Formula  Symmetry  Case  Theory  Result
PdNi3Ge4  Pm  -0.8% biaxial strain in the (010) plane  optB86b-vdW  near-Fermi-level density of states (DOS, window half-width ≈ 0.2 eV) 0.285 states/eV per atom
orthorhombic TaNbMoSi6  P2221, No. 17  P2221 order with 100% unlike pairs  PET-OMat-S (machine-learned potential)  ΔHf -0.48 eV per atom